Crystal  System  Theory  Remark  Result
unmodified titanium (0001)  ordered monolayer of the carboxylic acid C13H26O2 (R-COOH → RCOO* + ½ H2, R = dodecyl), 5.39 × 10¹⁴ molecules/cm², 2 per cell  rev-vdW-DF2  not checked against measurements; r2SCAN+rVV10's magnetism here may be an artefact; a carboxylate has bent over, and binds through its carbon too; without spin, though the layer may be magnetic  reaction energy per molecule (from the uncoated surface and the gas, negative if favourable) -5.46 eV; reaction energy per area (from the uncoated surface and the gas, negative if favourable) -29.4 eV/nm²
oxygen vacancy in amorphous mixed In–Sn oxide, metal ratio In:Sn = 9:1  site-averaged  HSE06 + transition-state theory with r²SCAN prefactors  a learned potential made the glass; not checked against measurements; leaves out hops that are too fast for the theory, which lowers the mean  log10 of the lowest-barrier hop's rate per second (charge +2, the vacancy moves, at 100 °C) 4.9; log10 of the lowest-barrier hop's rate per second (charge +2, the vacancy moves, at 250 °C) 7.3; log10 of the lowest-barrier hop's rate per second (charge +2, the vacancy moves, at 400 °C) 8.6
m-HfO2  complex of an O vacancy and Si incorporated on the Hf sublattice, at the O site with 3 Hf neighbors (average distance 2.08 Å), spin moment 0 μB in the -2 charge state and 1 μB in the -3 charge state, with the -2 charge state in a metastable structure  r2SCAN  it has rearranged away from the named sites; one charge is never the lowest (negative U); from an extrapolated curve; such values missed their lab check  relaxation energy (charge -3, from the geometry of charge -2) 1.46 eV; Huang Rhys factor (charge -3, from the geometry of charge -2) 41
rutile (TiO2)  Tc incorporated on the Ti sublattice, charge +2, spin 1/2, about C2 symmetry, nucleus: O with 3 Ti at 1.90 to 2.04 Å, 3.57 Å from the atom with the most spin, mean of 2 alike  HSE06  -  isotropic ¹⁷O hyperfine coupling a -0.06 MHz; axial ¹⁷O hyperfine coupling b (A∥ = a + 2b) -0.58 MHz; net spin on the atom (in its Voronoi cell) 0.002 electrons; net p spin on the atom (in its PAW sphere) 0.002 electrons